DFT results

protonolysis reaction Ni(CH2CHCH2)2(g) + PH3(g) → Ni(CH2CHCH2)(PH2)(g) + CH3CHCH2(g) by ωB97X-D3(BJ) => Ni–C bond distance (reacting bond, first reactant) 1.97 Å, MBO of the reacting Ni–C bond in reactant 1 1.75, Hirshfeld charge of Ni in the first reactant 0.10 e, internuclear distance of the reacting H–P bond in the second reactant 1.42 Å, Mayer bond order of the second reactant's reacting hydrogen–phosphorus bond 0.98
transition state of the gas-phase protolysis NiCp2 + PH3 → Ni(PH2)Cp + CpH, reaction in the triplet state by ωB97X-D3(BJ) => r_Ni–C (breaking bond) 2.41 Å, Mayer bond order of the breaking Ni–C bond 0.64, r_H–P (breaking bond) 1.77 Å, Mayer bond order of the breaking H–P bond 0.42, bond-forming Ni···P distance 2.27 Å, Mayer bond order of the forming Ni-P bond 0.81
the gas-phase ligand exchange Ni(CH2CHCH2)Cp + SiH2I2 → NiCpI + SiH2ICH2CHCH2 by ωB97X-D3(BJ) => Ni–C bond distance (reacting bond, first reactant) 1.94 Å, MBO of the reacting Ni–C bond in reactant 1 1.96, Hirshfeld charge of Ni in the first reactant 0.10 e, internuclear distance of the reacting Si–I bond in the second reactant 2.41 Å, Mayer bond order of the second reactant's reacting silicon–iodine bond 1.18, Hirshfeld charge of the silicon atom in the second reactant 0.24 e